First-principles data

r²SCAN+rVV10 predicts that Ba6P3ICl2 (C2/m) has a calculated band gap of 1.35 eV.

r²SCAN+rVV10 gives ThCaTl2Se4 (P2/m) a calculated band gap of 1.65 eV.

GW (G0W0 from r²SCAN) predicts that Ti3SnO8 (Immm) has a calculated band gap of 3.46 eV.

r²SCAN+rVV10 predicts that NpHgS2 (P-3m1) has a calculated band gap of 0.41 eV.

HSE06 gives Pu3BiNa4S8 (R-3m) a calculated band gap of 2.61 eV.

r²SCAN+U gives Ir2FeSr6O12 (C2/m) a calculated band gap of 0.00 eV.

HSE06 gives Li2Cd(CO3)2 (R-3) a calculated band gap of 5.21 eV.

HSE06 predicts that CrTlK2Cl8 (P2/m) has a calculated band gap of 2.56 eV.

r²SCAN predicts that V6BP2 (P-62m) has a calculated band gap of 0.00 eV.

HSE06 gives AlK2Br5 (I4mm) a calculated band gap of 4.49 eV.

HSE06 predicts that CmBr3 (Cmcm) has a calculated band gap of 3.90 eV.

HSE06 gives AgF (silver monofluoride) (P63/mcm) a calculated band gap of 1.67 eV. In the lab, AgF (rocksalt, Fm-3m) shows a band gap of 2.8 eV (indirect).

HSE06 gives Cd2BiI (I-42d) a calculated band gap of 0.55 eV.

r²SCAN predicts that Sn3Rh4La2As (P-4m2) has a calculated band gap of 0.00 eV.

HSE06 gives SrAl2As2 (P63/mmc) a calculated band gap of 0.67 eV.

HSE06 gives NpK2F8 (I4/mmm) a calculated band gap of 3.28 eV.

HSE06 gives Mn5La4Si4O22 (C2/m) a calculated band gap of 2.30 eV.

HSE06 gives SbCl3 (butter of antimony) (Pnma) a calculated band gap of 4.51 eV.

HSE06 predicts that MnNa2F4 (Pbam) has a calculated band gap of 4.81 eV.

HSE06 predicts that LuNaCs2At6 (Fm-3m) has a calculated band gap of 3.43 eV.

r²SCAN gives Ga3PdBa2 (Pmm2) a calculated band gap of 0.00 eV.

HSE06 gives KNp(SO4)2 (P-1) a calculated band gap of 4.09 eV.

r²SCAN+U predicts that CoMgLiF6 (P42nm) has a calculated band gap of 2.65 eV.

HSE06 gives RaCo(SO4)2 (P-1) a calculated band gap of 4.97 eV.

HSE06 gives S2Br2 (sulfur monobromide) (Aea2) a calculated band gap of 2.88 eV.

HSE06 predicts that Ba4BiPO (I4mm) has a calculated band gap of 1.11 eV.

HSE06 predicts that SnRb2S3 (C2/m) has a calculated band gap of 3.41 eV.

HSE06 predicts that CsYbCl3 (Pm-3m) has a calculated band gap of 3.10 eV.

r²SCAN gives Zn4Au3 (Immm) a calculated band gap of 0.00 eV.

HSE06 gives InK2CsCl4 (P2/m) a calculated band gap of 4.26 eV.

HSE06 predicts that MnTeI (Pmmn) has a calculated band gap of 0.00 eV.

HSE06 gives IrAs3O9 (P-1) a calculated band gap of 2.60 eV.